DFT results

HSE06 predicts that Ti$_{3}$AlC in Pm-3m (remark: doubtful: it includes the strain energy of another functional's geometry) has a formation energy of -0.7 eV/atom.
PET-OMAD-S+D3(BJ) (machine-learned potential) gives BiSb3Se4Te2 in Cm a volume of 27 Å³/atom.
RS-DDH predicts that CdSe (cadmium selenide) in P3$_{2}$21 has a computed band gap of 1.1 eV. In the lab, CdSe (P63mc) shows a band gap of 1.7 eV (300 K).
LDA+U predicts that Y2PdAg in P4/mmm (remark: doubtful) has a density of states within about 0.2 eV of the Fermi level of 0.714 states/eV per atom.
HSEsol gives Si4C3Ge in P-43m (at 6 GPa) a density of states within about 0.2 eV of the Fermi level of 0.070 states/eV per atom.
MS-B86bl gives Cd$_{3}$STe$_{2}$ in P-3m1 a formation energy of -0.3 eV/atom.
r²SCAN+D3(BJ)-ATM predicts that Zn$_{2}$HfO$_{4}$ in C2/m has a formation energy of -2.5 eV/atom.
r²SCAN+rVV10 gives AuRh in P-6m2 a volume of 16 Å³/atom.
PET-OMAD-S (machine-learned potential) predicts that WMoPt2 in I4/mmm has a lowest optical phonon at the zone centre (negative if imaginary) of 106.1 cm⁻¹.
r2SCAN gives Zr$_{4}$C$_{3}$N in Cmmm an electron-phonon coupling constant λ of 0.363 and an electrons' mean free path at 300 K of 11.40 nm.
r2SCAN gives Ti$_{4}$NbCo$_{5}$ in P4/mmm a magnetic moment of 0.5 μB/atom.
r2SCAN predicts that BaAu$_{2}$SiSe$_{2}$Te$_{2}$ in C2 has a hole mass (harmonic mean over directions) of 0.533 m_e.
Hartree-Fock predicts that CsNa$_{2}$TaS$_{4}$ in I-42m has a volume of 33 Å³/atom.
HSE12s gives Ti$_{2}$CuPb in P4/mmm a bulk modulus of 112 GPa.
HSE06+D3(BJ) gives CuC$_{4}$N$_{2}$H$_{4}$Cl$_{2}$ in C2/m (at 3 GPa) (remark: without LO-TO splitting) a highest zone-center phonon of 3279 cm-1.
r²SCAN+D3(BJ)-ATM gives CdHg$_{2}$Te$_{3}$ in Cmc2$_{1}$ a volume of 35 Å³/atom.